Calculated properties

InGaZnO<sub>4</sub> with an amorphous structure, In atom (bonded to 5 O; 3.43 Å from the defect) at interstitial H (charge +1; as a hydroxyl; nearest metals Zn at 2.5 Å, Ga at 2.5 Å, In at 2.6 Å, In at 3.4 Å and In at 3.4 Å) by r²SCAN (remark: such values missed their lab check, which had only other elements; a learned potential made the glass) → quadrupole coupling C_Q of ¹¹⁵In 124 MHz, field-gradient asymmetry η 0.54
beta-Si<sub>3</sub>N<sub>4</sub>, pair made of a vacant silicon site and the oxygen interstitial (Va<sub>Si</sub>–O<sub>i</sub>), charge -3, spin 1/2, about Cs symmetry, nucleus: O with 1 N at 1.33 Å, part of the defect and with the most spin by HSE → isotropic ¹⁷O hyperfine coupling a -54.6 MHz, axial ¹⁷O hyperfine coupling b (A∥ = a + 2b) -104 MHz, quadrupole coupling eQVzz/h of ¹⁷O 15.8 MHz, field-gradient asymmetry η 0.45, net spin on the atom (in its Voronoi cell) 0.606 electrons, net s spin on the atom (in its PAW sphere) 0.011 electrons
amorphous InGaZnO_x (In/Ga/Zn molar ratio 5/1/3), Zn atom (bonded to 3 O; to 4 O without the defect; 1.81 Å from the defect) at an O vacancy (charge 0; the missing O was bonded to 1 Ga and 2 Zn; nearest metals Ga at 1.6 Å, Zn at 1.7 Å, Zn at 1.8 Å, In at 3.0 Å and Ga at 3.4 Å) by LAK on r²SCAN geometries (remark: such values missed their lab check; a learned potential made the glass) → quadrupole coupling C_Q of ⁶⁷Zn -24.5 MHz
amorphous indium zinc oxide with an atomic In:Zn ratio of 1:5, Zn atom (bonded to 5 O; 2.37 Å from the defect) at interstitial H (charge +1; as a hydroxyl; nearest metals Zn at 2.3 Å, Zn at 2.4 Å, Zn at 2.4 Å, Zn at 2.5 Å and Zn at 2.9 Å) by r²SCAN (remark: not checked against measurements; a learned potential made the glass; includes a lasting rearrangement of the glass; without the cell's charged background, about 0.2 eV higher per unit of positive charge; with the core hole its sign may differ) → initial-state Zn 1s binding-energy shift (relative to its element's mean in the defect-free film) -0.30 eV, initial-state Zn 1s binding-energy shift (relative to the same atom without the defect) -0.09 eV
gas-phase reaction CoBr2 + NH3 → CoBr(NH2) + HBr by ωB97M-V//PBE0-D3(BJ) (remark: not checked against measurements) → reaction enthalpy at 298 K 114.3 kJ/mol, Gibbs energy of reaction at 298 K and 1 bar 108 kJ/mol, Gibbs energy of reaction at 500 K and 1 bar 103 kJ/mol, Gibbs energy of reaction at 700 K and 1 bar 97 kJ/mol
the gas-phase dissociation GaH2(OH) → GaH(OH) + H by PBE0-D3(BJ)//ωB97X-D3(BJ) (remark: not checked against measurements) → bond dissociation energy at 0 K 3.20 eV
formation of the NiH⁺/F⁻ ion pair in electron collisions with free NiHF molecules by PBE0-D3(BJ)//ωB97X-D3(BJ) (remark: not checked against measurements) → thermochemical threshold energy at 0 K 9.55 eV
GaN, gallium-on-nitrogen antisite (GaN), charge +2, spin 1, about C3v symmetry, nucleus: N with 4 Ga at 1.92 to 1.95 Å, 6.41 Å from the atom with the most spin, mean of 6 alike by PBEsol on HSE06 geometries (remark: the sign means little, as η is near 1) → quadrupole coupling eQVzz/h of ¹⁴N -0.14 MHz
the transition state of the gas-phase reaction Ru(C2H5)Cp(CO)2 + cyclo[CH2SiH2CH2SiH2] → Ru(CH2SiH2CH2SiH2CH2CH3)Cp(CO)2, singlet path, step 1 of 2; second reactant: a molecular model of a carbosilane ring of two Si; surface modeled: a low-k organosilicate by ωB97X-D3(BJ) → Ru-C distance (bond that the reaction breaks) 2.15 Å, Ru-C Mayer bond order (bond that the reaction breaks) 0.86, Si-C distance (bond that the reaction breaks) 2.03 Å, Si-C Mayer bond order (bond that the reaction breaks) 0.76, Ru-C distance (bond that the reaction forms) 2.34 Å, Ru-C Mayer bond order (bond that the reaction forms) 0.39
gaseous Ru(acac)(CO), name: (acetylacetonato)(carbonyl)ruthenium by ωB97M-V//ωB97X-D3(BJ) (remark: not checked against measurements) → vertical ionization energy 7.53 eV, adiabatic ionization energy 7.11 eV
Nb<sub>4</sub>V<sub>2</sub>Si<sub>5</sub> (space group #72), structure optimized with r2SCAN, axes chosen so that b > a > c by GGA-PBEsol → mean Fermi velocity 2.70 ×10⁵ m/s
gaseous Cu(acac)2, acac: acetylacetonato by PBE0-D3(BJ) → dipole moment 0.00 D, HOMO energy -6.42 eV, computed HOMO-LUMO gap 4.83 eV, zero-point energy 594.1 kJ/mol, standard entropy at 298 K 558 J/(mol K), harmonic wavenumber of the strongest infrared band 1648 cm-1
a (001) superlattice of rutile TiO2 and SiO2, 5 and 1 cation planes in turn, stress-free, space group C2/m, the ideal rutile cell's axes a ≤ b by GGA-PBEsol (remark: the same calculation in PBEsol on the r2SCAN+rVV10 structure missed its lab check) → optical permittivity along a 6.48, optical permittivity along b 6.48, optical permittivity along c 7.80
gas-phase DEA reaction SiClBr<sub>2</sub>I + e⁻ → SiBr<sub>2</sub>I + Cl⁻ by CCSD(T)//ωB97X-D3(BJ) (remark: not checked against measurements) → thermochemical threshold energy at 0 K 0.90 eV
CuAl (space group #12), nickel dopant on a copper site (NiCu), Cu sublattice 4i, first neighbor Al, first-neighbor distance 2.38 Å, cell choice β = 125° by r²SCAN (remark: not checked against measurements) → formation energy relative to that of Ni's most stable site (extreme Cu-rich limit, where a native defect costs no energy) 0.00 eV, formation energy relative to that of Ni's most stable site (extreme Al-rich limit, where a native defect costs no energy) 0.00 eV, formation energy relative to that of Ni's most stable site (chemical potentials midway between their two extremes) 0.00 eV
amorphous In-Ga-Zn oxide (In:Ga:Zn = 2:1:2), O atom (neighbours Ga at 1.96 Å (which has 5 O), Zn at 2.10 Å (5 O), In at 2.13 Å (5 O), Ga at 2.20 Å (4 O); 1.94 Å from the defect) at an O vacancy (charge +1; the missing O was bonded to 1 In and 2 Ga; nearest metals Ga at 1.7 Å, Ga at 1.9 Å, In at 2.6 Å, Ga at 3.1 Å and Zn at 3.4 Å) by HSE06 on r²SCAN geometries (remark: not checked against measurements; a learned potential made the glass; this form is never the stable one in HSE06) → isotropic ¹⁷O hyperfine coupling -38.8 MHz, principal ¹⁷O hyperfine value (smallest in size) -29.1 MHz, principal ¹⁷O hyperfine value (middle in size) -29.2 MHz, principal ¹⁷O hyperfine value (largest in size) -58.0 MHz
amorphous InGaZnO_x (In/Ga/Zn molar ratio 1/3/2), Ga atom (bonded to 5 O; 3.18 Å from the defect) at an O vacancy holding one H (charge -1; as H on metal; the missing O was bonded to 3 Ga; nearest metals Ga at 1.4 Å, In at 2.1 Å, Zn at 2.4 Å, Ga at 3.3 Å and Ga at 3.4 Å) by r²SCAN (remark: such values missed their lab check; a learned potential made the glass; metals trap two of the electrons, and in HSE06 such forms are almost never as stable as charge +1) → quadrupole coupling C_Q of ⁷¹Ga 20.3 MHz, field-gradient asymmetry η 0.59
(Zn, Hf)-codoped GaN in the rocksalt structure (4.17% and 4.17% of cation sites, respectively), zero stress, one Ga<sub>44</sub>Zn<sub>2</sub>Hf<sub>2</sub>N<sub>48</sub> special quasirandom structure (SQS) by LDA (remark: the same calculation in r2SCAN+rVV10 missed its lab check) → energy relative to the wurtzite phase 785.0 meV per formula unit
bare Cu(111), one impact of a neutral 25 eV F atom, incident along the normal, aimed at a point 0.1 Å from the highest Cu atom, on a line that passes 0.10 Å from Cu at the top and 1.36 Å from Cu 2.1 Å below the top, slab at 0 K, at the moment of the greatest force on the projectile by r²SCAN+rVV10 on r²SCAN geometries (remark: not checked against measurements; the pseudopotentials make the closest collision's repulsion too low; one trajectory, not a mean) → potential energy (relative to the slab at rest and the projectile far away) 18.60 eV
MoF<sub>5</sub> on Si-terminated Mo<sub>5</sub>Si<sub>3</sub>(110) by r²SCAN+rVV10//rev-vdW-DF2 (remark: the same calculation in rev-vdW-DF2 missed its lab check on binding energies; some starts fell apart, so it may be short-lived) → harmonic free energy of adsorption at 10 Pa (200 °C) -1.35 eV, harmonic free energy of adsorption at 10 Pa (300 °C) -1.04 eV, harmonic free energy of adsorption at 10 Pa (400 °C) -0.74 eV
gas-phase EI fragmentation CH<sub>2</sub>ClI + e⁻ → [CH<sub>2</sub>Cl]⁺ + I + 2e⁻ by ωB97M-V//ωB97X-D3(BJ) → thermochemical threshold energy at 0 K 10.69 eV
Ge(100)-(2×1) with two H per dimer, one on each dimer atom, BCl3 adsorbed, 1.28 nm² supercell, gas pressure 10 Pa by transition-state theory on optB88-vdW//r²SCAN+rVV10 (remark: not checked against measurements) → log10 of the equilibrium fractional coverage by the intact molecule, ignoring reactions (250 °C) -9.1
gas-phase reaction NbI3 → NbI2 + I by PBE0-D3(BJ) (remark: not checked against measurements) → reaction enthalpy at 298 K 284.0 kJ/mol, reaction entropy at 298 K and 1 bar 120 J/(mol K)
clean (-111) surface of monoclinic ZrO<sub>2</sub>, ordered monolayer of the thiol C8H18S (R-SH → RS* + H*, R = octyl, H* on a surface anion) by r²SCAN+rVV10 on rev-vdW-DF2 geometries (remark: not checked against measurements; a small difference, which magnifies errors; at one density or more, protons moved, so the layer isn't quite the equation's product) → reaction energy per added molecule (on going from 2.25 to 4.51 per nm², negative if favourable) -1.3 eV